Computed values

W [Im-3m] (+1% uniaxial strain along [111]) was studied in PBEsol, where its bulk resistivity × MFP, basal plane equals 7.874 10⁻¹⁶ Ω m², its bulk resistivity × MFP, c direction equals 8.059 10⁻¹⁶ Ω m², its ΔE vs. the undeformed cell equals 1.703 meV/atom and its axial stress under uniaxial loading (tensile positive) equals 3.585 GPa. full-Heusler MnFe2Si (-1.5% uniaxial strain along [001]) was studied in PET-OMat-S (machine-learned potential), where its ΔE vs. the undeformed cell equals 1.898 meV/atom and its axial stress under uniaxial loading (tensile positive) equals -3.729 GPa. Within HSE06, Na2Cu2ZrO4 [C2/m] is found to have a calculated band gap of 3.28 eV. BaAuO4 [P-1] was studied in TASK (remark: doubtful), where its mh* (harmonic average over directions) equals 2.527 mₑ.